formula & case & theory & remark & result \\
\hline
a-Si3N4 with 4.3 NH2/nm² and 4.3 NH/nm² & reaction N-H* + MoCl5 → N-MoCl4* + HCl at a full inhibitor layer of CF3C2H4SH (bound by CF3C2H4SH + NH2* → C3H4SF3* + NH3; 3.4 per nm²), less one molecule per cell,, 1.16 nm² periodic slab model & rev-vdW-DF2//r2SCAN+rVV10 & not checked against measurements; from a constrained structure, not a true saddle; its edge-sharing tetrahedra may be unusually reactive; one patch of a glass that a learned potential made; the reference layer relaxed to a lower form; the slab has a lower form & transition-state level, with the zero of energy at the separated reactants -0.05 eV; activation energy Ea referenced to the adsorbed state 0.89 eV; increase in TS energy caused by the inhibitor, relative to the uninhibited surface, each at its best site 0.79 eV \\
hydrogen-free a-SiOC containing 9 at.% carbon (Si42C10O64 cell) & reaction Si-O + NH3 → Si-NH2 + H-O of one molecule with one Si-O bond, averaged over 3 representative bonds & rev-vdW-DF2 on r2SCAN+rVV10 geometries & barely checked against measurements; the glass is a bond-switching model; probably about 0.2 eV too low, to judge by coupled cluster on molecules; at some sites the attacked bond doesn't fully break & energy of the transition state with respect to the separated reactants (free molecule and glass) 1.55 eV \\
methylated silica glass (SiCOH) with three Si atoms for every two methyl groups (simulation cell Si27C18O45H54) & reaction Si-CH3 + CH3OH → Si-OCH3 + CH4 of one molecule with one Si-CH3 bond, attack at the Si of one SiO3C1 unit, 1.83 Å bond taken as typical, leaving C attached to 3 H and 1 Si at 108°, 111° and 113° to this bond & r2SCAN+rVV10 & barely checked against measurements; the glass is a bond-switching model; probably about 0.2 eV too low, to judge by coupled cluster on molecules & energy of the transition state with respect to the separated reactants (free molecule and glass) 1.74 eV; reaction barrier measured from the molecule's most stable state beside the bond 1.83 eV \\
amorphous Al2O3 surface with an OH density of 7.2 nm⁻² & reaction [C2H3O2]* + Mo(cht)(CO)3 → [C2H3O2]Mo(cht)(CO)2* + CO (Mo(cht)(CO)3 = tricarbonyl(cycloheptatriene)molybdenum) at a full inhibitor layer of acetic acid (bound by AcOH + OH* → C2H3O2* + H2O; 5.4 per nm²), 1.11 nm² periodic slab model & ωB97M-V//r2SCAN+rVV10 & not checked against measurements; an unconfirmed saddle; one patch of a glass that a learned potential made; the reference layer relaxed to a lower form; the slab has a lower form & transition-state level, with the zero of energy at the separated reactants 0.95 eV; activation energy Ea referenced to the adsorbed state 1.75 eV \\
bare TiSi2(001) in the C54 phase & reaction MoCl5 → MoCl4* + Cl* at a full inhibitor layer of trimethoxy(propyl)silane (bound by Si(nPr)(OMe)3 → SiC5H13O2* + CH3O*; 1.3 per nm²), less one molecule per cell,, 1.57 nm² periodic slab model & rev-vdW-DF2//r2SCAN+rVV10 & not checked against measurements; from a constrained structure, not a true saddle; the slab has a lower form & transition-state level, with the zero of energy at the separated reactants -7.40 eV; activation energy Ea referenced to the adsorbed state 0.10 eV; increase in TS energy caused by the inhibitor, relative to the uninhibited surface, each at its best site -0.59 eV \\
vitreous Zr2Al2O7 & reaction Al-O + NH3 → Al-NH2 + H-O of one molecule with one Al-O bond, for cleavage of one 1.79 Å bond chosen for its low final-state energy, with attack on Al bound to 4 O and the leaving O bridging 2 Al and 1 Zr at 112° and 135° to the cleaved bond & r2SCAN+rVV10 & barely checked against measurements; a learned potential made the glass; other bonds change too; probably about 0.2 eV too low, to judge by coupled cluster on molecules; the search is unsure in glasses with a metal; the attacked bond doesn't fully break & energy of the transition state with respect to the separated reactants (free molecule and glass) 1.93 eV \\
bare Ru(0001) & reaction [C6H5N]H* + Ru(dmpd)2 → [C6H5N]Ru(dmpd)* + Hdmpd (Ru(dmpd)2 = bis(2,4-dimethylpentadienyl)ruthenium) at a full inhibitor layer of aniline (bound by aniline → C6H6N* + ½ H2; 1.9 per nm²), 1.57 nm² cell & r2SCAN+rVV10 & not checked against measurements; a spectator ligand has slipped on or left its metal & transition-state level, with the zero of energy at the separated reactants 1.42 eV; activation energy Ea referenced to the adsorbed state 2.53 eV; energy of the separated products relative to the separated reactants -0.43 eV \\
hydroxylated monoclinic ZrO2(-111) with 4.5 bridging OH nm⁻² & reaction O-H* + HfCl4 → O-HfCl3* + HCl at a full inhibitor layer of (dimethylamino)trimethylsilane (bound by SiMe3(NMe2) + H* → SiC3H9* + C2H7N; 3.0 per nm²), 1.33 nm² periodic slab model & ωB97M-V//r2SCAN+rVV10 & not checked against measurements; a higher saddle may lie on the way; from a constrained structure, not a true saddle; the true top may be higher & transition-state level, with the zero of energy at the separated reactants 0.43 eV; activation energy Ea referenced to the adsorbed state 0.83 eV; increase in TS energy caused by the inhibitor, relative to the uninhibited surface, each at its best site 2.84 eV \\
hydrogenated amorphous silicon carbide (SiC:H) with 42% H (modelled as Si40C44H60) & reaction Si-C + HF → Si-F + H-C of one molecule with one Si-C bond, at one 1.95 Å bond picked as typical, with the attacked Si bonded to 1 H and 3 C, and the leaving C to 4 Si at angles of 108°, 109° and 110° to the bond & r2SCAN on r2SCAN+rVV10 geometries & barely checked against measurements; the glass is a bond-switching model; probably about 0.2 eV too low, to judge by coupled cluster on molecules; the highest of 2 saddles; a higher saddle may lie on the way & energy of the transition state with respect to the separated reactants (free molecule and glass) 2.05 eV; reaction barrier measured from the molecule's most stable state beside the bond 2.04 eV \\
clean copper (111) surface & reaction AlMe3 → C3H8Al* + H* (by C-H scission; AlMe3 = trimethylaluminium) at a full inhibitor layer of butanethiol (bound by BuSH → C4H9S* + ½ H2; 6.1 per nm²), 1.48 nm² periodic slab model & r2SCAN+rVV10 & not checked against measurements; a structure isn't fully relaxed; from a constrained structure, not a true saddle; includes a rearrangement of the surface; the inhibitors move aside, over an unknown barrier & transition-state level, with the zero of energy at the separated reactants 2.98 eV; activation energy Ea referenced to the adsorbed state 3.28 eV; increase in TS energy caused by the inhibitor, relative to the uninhibited surface, each at its best site 3.07 eV \\
a-Si:H (10% H, H12Si108 cell) & reaction Si-Si + H2O → Si-OH + H-Si of one molecule with one Si-Si bond, at one 2.43 Å bond picked for a low transition state and for a low product, with the attacked Si bonded to 4 Si, and the leaving Si to 4 Si at angles of 62°, 91° and 119° to the bond & r2SCAN on r2SCAN+rVV10 geometries & barely checked against measurements; a learned potential made the glass; some cells of the glass have a lower form; probably about 0.2 eV too low, to judge by coupled cluster on molecules; the highest of 2 saddles & energy of the transition state with respect to the separated reactants (free molecule and glass) 0.88 eV \\
OH-covered Cu2O(100) (5.6 bridging OH per nm²), a model for native Cu oxide & reaction [C2H5O]* + HfCl4 → Cl* + [C2H5O]HfCl3 at a full inhibitor layer of ethanol (bound by EtOH + OH* → C2H5O* + H2O; 5.6 per nm²), 1.43 nm² periodic slab model & r2SCAN+rVV10 & not checked against measurements; a higher saddle may lie on the way; an unconfirmed saddle & transition-state level, with the zero of energy at the separated reactants 0.39 eV; activation energy Ea referenced to the adsorbed state 0.75 eV \\
a-Si2N2O (NH2: 1.7 nm⁻², OH: 3.4 nm⁻², NH: 3.4 nm⁻²) & reaction O-H* + MoCl5 → O-MoCl4* + HCl at a full inhibitor layer of (dimethylamino)trimethylsilane (bound by SiMe3(NMe2) + H* → SiC3H9* + C2H7N; 2.5 per nm²), 1.18 nm² periodic slab model & r2SCAN+rVV10 & not checked against measurements; its edge-sharing tetrahedra may be unusually reactive; one patch of a glass that a learned potential made; the slab has a lower form & transition-state level, with the zero of energy at the separated reactants 1.79 eV; activation energy Ea referenced to the adsorbed state 2.37 eV; increase in TS energy caused by the inhibitor, relative to the uninhibited surface, each at its best site 2.65 eV; reaction energy with the products still adsorbed, referenced to the separated reactants 1.23 eV; energy of the separated products relative to the separated reactants 0.93 eV \\
bare TiN(100) slab & reaction [C5H9O2]* + MoO2Cl2 → Cl* + [C5H9O2]MoO2Cl* at a full inhibitor layer of pivalic acid (bound by tBuCOOH → C5H9O2* + ½ H2; 3.9 per nm²), 1.78 nm² periodic slab model & optB88-vdW//r2SCAN+rVV10 & not checked against measurements; from a constrained structure, not a true saddle; its electronic state is in doubt; the reference layer relaxed to a lower form & transition-state level, with the zero of energy at the separated reactants 2.81 eV \\
clean tungsten (110) surface & reaction Hf(NMe2)4 → C8H23HfN4* + H* (by C-H scission; Hf(NMe2)4 = tetrakis(dimethylamido)hafnium) at a full inhibitor layer of benzaldehyde (bound by benzaldehyde → C7H5O* + ½ H2; 2.0 per nm²), less one molecule per cell,, 1.48 nm² periodic slab model & rev-vdW-DF2//r2SCAN+rVV10 & not checked against measurements & transition-state level, with the zero of energy at the separated reactants -1.22 eV; activation energy Ea referenced to the adsorbed state 0.70 eV; increase in TS energy caused by the inhibitor, relative to the uninhibited surface, each at its best site 1.82 eV; reaction energy with the products still adsorbed, referenced to the separated reactants -2.57 eV \\
vitreous Si4O5N2 & reaction Si-N + H2O → Si-OH + H-N of one molecule with one Si-N bond, lowest identified by screening such bonds & PBE0-D3(BJ) on r2SCAN+rVV10 geometries & barely checked against measurements; a learned potential made the glass; probably about 0.2 eV too low, to judge by coupled cluster on molecules; the attacked bond doesn't fully break & energy of the transition state with respect to the separated reactants (free molecule and glass) 0.04 eV \\
amorphous HfO2 surface with an OH density of 6.7 nm⁻² & reaction [C11H19O2]* + HfCp(NMe2)3 → NMe2* + [C11H19O2]Hf(C5H5)(NMe2)2* (HfCp(NMe2)3 = (cyclopentadienyl)tris(dimethylamido)hafnium) at a full inhibitor layer of 2,2,6,6-tetramethyl-3,5-heptanedione (enol) (bound by Hthd + OH* → C11H19O2* + H2O; 1.7 per nm²), 1.19 nm² periodic slab model & optB88-vdW//r2SCAN+rVV10 & not checked against measurements; from a constrained structure, not a true saddle; one patch of a glass that a learned potential made & transition-state level, with the zero of energy at the separated reactants 3.58 eV; activation energy Ea referenced to the adsorbed state 4.60 eV \\
bare Mo(110) & reaction MoO2Cl2 → MoO2Cl* + Cl* at a full inhibitor layer of aniline (bound by aniline → C6H6N* + ½ H2; 2.6 per nm²), less one molecule per cell,, 1.54 nm² cell & optB88-vdW//r2SCAN+rVV10 & not checked against measurements & transition-state level, with the zero of energy at the separated reactants -5.02 eV; activation energy Ea referenced to the adsorbed state 0.15 eV; reaction energy with the products still adsorbed, referenced to the separated reactants -5.02 eV \\
hydrogenated a-SiCN containing 39 atom % H (Si36N22C28H54 supercell) & reaction Si-H + CH3OH → Si-OCH3 + H2 of one molecule with one Si-H bond, scission of one typical 1.5 Å bond, first shell of attacked Si: 1 H + 1 N + 2 C, of departing H: 1 Si & PBE0-D3(BJ) on r2SCAN+rVV10 geometries & barely checked against measurements; the glass is a bond-switching model; probably about 0.2 eV too low, to judge by coupled cluster on molecules & energy of the transition state with respect to the separated reactants (free molecule and glass) 1.48 eV; reaction barrier measured from the molecule's most stable state beside the bond 2.06 eV \\
amorphous SiO2 with 4.1 OH per nm² & reaction O-H* + Hf(OtBu)4 → O-Hf(OtBu)3* + tBuOH (Hf(OtBu)4 = tetrakis(tert-butoxo)hafnium) at a full inhibitor layer of (dimethylamino)trimethylsilane (bound by SiMe3(NMe2) + H* → SiC3H9* + C2H7N; 2.8 per nm²), less one molecule per cell,, 1.45 nm² cell & HSE06-D3(BJ)//r2SCAN+rVV10 & not checked against measurements; one patch of a glass that a learned potential made; the slab has a lower form & transition-state level, with the zero of energy at the separated reactants -0.22 eV; activation energy Ea referenced to the adsorbed state 0.79 eV; reaction energy with the products still adsorbed, referenced to the separated reactants -0.95 eV; energy of the separated products relative to the separated reactants -0.43 eV \\
hydrogenated a-SiCN containing 21 atom % H (Si46N32C26H28 supercell) & reaction Si-C + HF → Si-F + H-C of one molecule with one Si-C bond, single site chosen for low TS energy, bond length: 1.96 Å, attacked Si coordination: 1 N + 3 C, leaving C coordination: 4 Si, angles to the bond at that C: 85°, 110°, 132° & PBE0-D3(BJ) on r2SCAN+rVV10 geometries & barely checked against measurements; the glass is a bond-switching model; this glass's gap and easiest reactions may be those of defects; probably about 0.2 eV too low, to judge by coupled cluster on molecules & energy of the transition state with respect to the separated reactants (free molecule and glass) 0.34 eV; reaction barrier measured from the molecule's most stable state beside the bond 0.99 eV \\
a-SiN:H ([H] = 20 at.%, cell composition Si44N62H26) & reaction Si-H + NH3 → Si-NH2 + H2 of one molecule with one Si-H bond, lowest identified by screening such bonds & r2SCAN+rVV10 & barely checked against measurements; the glass is a bond-switching model; probably about 0.2 eV too low, to judge by coupled cluster on molecules & energy of the transition state with respect to the separated reactants (free molecule and glass) 0.77 eV \\
disordered RuO2 adlayer on Ru(0001) with surface OH coverage of 3.8 per nm² (model of native RuOx on Ru) & reaction [C6H6N]* + HfCl4 → Cl* + [C6H6N]HfCl3 at a full inhibitor layer of aniline (bound by aniline + OH* → C6H6N* + H2O; 3.8 per nm²), 1.57 nm² periodic slab model & optB88-vdW//r2SCAN+rVV10 & not checked against measurements; from a constrained structure, not a true saddle; its electronic state is in doubt; one patch of a glass that a learned potential made; the products lie above the transition state & transition-state level, with the zero of energy at the separated reactants 0.36 eV \\
Si(100)-(2×1) with H-Si-Si-H surface dimers (one H per dimer atom) & reaction [C4H9O3P]H* + HfCl4 → [C4H9O3P]HfCl3* + HCl at a full inhibitor layer of butylphosphonic acid (bound by BuPO3H2 + H* → PC4H10O3* + H2; 5.1 per nm²), less one molecule per cell,, 1.18 nm² periodic slab model & ωB97M-V//r2SCAN+rVV10 & not checked against measurements; from a constrained structure, not a true saddle; the products lie above the transition state & transition-state level, with the zero of energy at the separated reactants -0.21 eV \\
clean cobalt (0001) surface & reaction MoCl5 → MoCl4* + Cl* at a full inhibitor layer of aniline (bound by aniline → C6H6N* + ½ H2; 2.0 per nm²), less one molecule per cell,, 1.47 nm² periodic slab model & rev-vdW-DF2//r2SCAN+rVV10 & not checked against measurements; an unconfirmed saddle & transition-state level, with the zero of energy at the separated reactants -4.22 eV \\
amorphous SiOCN with 11% H (modelled as Si40O40N18C10H14) & reaction Si-C + H2 → Si-H + H-C of one molecule with one Si-C bond, at one 1.84 Å bond picked as typical, with the attacked Si bonded to 1 O, 2 N and 1 C, and the leaving C to 2 H and 2 Si at angles of 106°, 113° and 114° to the bond & r2SCAN+rVV10 & barely checked against measurements; the glass is a bond-switching model; other bonds change too; probably about 0.2 eV too low, to judge by coupled cluster on molecules & energy of the transition state with respect to the separated reactants (free molecule and glass) 3.24 eV; reaction barrier measured from the molecule's most stable state beside the bond 3.36 eV \\